Y3AsTe2 (P-3m1, No. 164) by r2SCAN+rVV10 -> nearest neighbours (Y–As) 2.87 Å, nearest neighbours (Y–Te) 3.06 Å
copper iron fluoride CuFeF6 (Fm-3m, No. 225) by r2SCAN+U -> bulk over shear modulus 2.09, longitudinal sound speed 7.28 km/s, transverse sound speed 3.93 km/s, mean sound speed 4.39 km/s, Debye temperature 548 K, minimum lattice thermal conductivity 1.5 W/(m K)
rubidium iron sulfide RbFe2S3 (Cmcm, No. 63) by HSE -> calculated least direct gap 2.48 eV
Sc3Ni2Ag3 (P-62m) by r²SCAN -> bulk modulus 99 GPa
intermetallic Mn2TiGa (Fm-3m, No. 225) by r²SCAN -> magnetic moment 1.20 μB/atom
ScRuRh2B (P4/mmm) by r²SCAN -> volume 13.7 Å³/atom
ordered K0.5Na1.5SeO3 (P-3, No. 147) by r²SCAN -> energy above hull 21 meV/atom, cohesive energy 3.75 eV/atom, density 3.19 g/cm³
intermetallic Sr3Pt4Zn4 (Immm, No. 71) by r²SCAN -> permittivity at 633 nm (ε1) -3.3, permittivity at 633 nm (ε2) 16